First-principles data

According to r2SCAN+U, CuScO3 (space group Pnma) has a density of 5.30 g/cm³ and an energy above competing phases of 103 meV/atom.
At the r2SCAN+D4 level, Dy2Al2TeSe5 (space group Amm2) shows a density of 6.68 g/cm³ and an energy above competing phases of 91 meV/atom.
According to r2SCAN, CdSiP2 (space group I-42d) has a density of 3.97 g/cm³, an energy above competing phases of -114 meV/atom and a cohesive energy of 3.42 eV/atom. In experiments on it, the density is 4 g/cm³ (chalcopyrite).
According to r2SCAN+rVV10, Be2NOF5 (space group P3) has a density of 2.28 g/cm³, an energy above competing phases of 23 meV/atom and a cohesive energy of 4.70 eV/atom.
At the r2SCAN level, CaZn2OS2 (space group P3m1) shows a density of 3.83 g/cm³, an energy above competing phases of 24 meV/atom and a cohesive energy of 4.00 eV/atom.
According to r2SCAN, Hf3NbN4 (space group Pm-3m) has a density of 12.48 g/cm³, an energy above competing phases of 86 meV/atom, a cohesive energy of 7.27 eV/atom and a states at Fermi level of 0.36 per eV per atom.
According to r2SCAN+rVV10, Cd5Ga2Sb2S5 (space group Imm2) has a density of 5.06 g/cm³, an energy above competing phases of 39 meV/atom and a cohesive energy of 2.99 eV/atom.
At the r2SCAN level, hcp Ag (space group P6_3/mmc) shows a density of 10.33 g/cm³, an energy above competing phases of 6 meV/atom, a cohesive energy of 2.86 eV/atom and a states at Fermi level of 0.27 per eV per atom. As measured, Ag (Fm-3m) has a density of 10.492 g/cm³ (293 K, annealed) and a cohesive energy of 68 kcal/mol, or 2.95 eV per atom (at 0 K).
At the r2SCAN+U level, Y3CuO6 (space group P-1) shows a density of 5.50 g/cm³ and an energy above competing phases of 34 meV/atom.
According to r2SCAN+rVV10, Mo2SiS6 (space group P-3m1) has a density of 4.20 g/cm³, an energy above competing phases of 40 meV/atom and a cohesive energy of 4.79 eV/atom.
At the r2SCAN+rVV10 level, Lu5Sn3O (space group P63/mcm) shows a density of 10.43 g/cm³, an energy above competing phases of 15 meV/atom, a cohesive energy of 5.37 eV/atom and a states at Fermi level of 0.30 per eV per atom.
According to r2SCAN+U, MoSb2O6 (space group Fmm2) has a density of 5.55 g/cm³ and an energy above competing phases of 58 meV/atom.